First-principles data

crystal & symmetry & method & calculated energy band gap [eV] \\
\hline
Bi6SbAs3Se4 & P1 & DFT (PBEsol) & 0.00 \\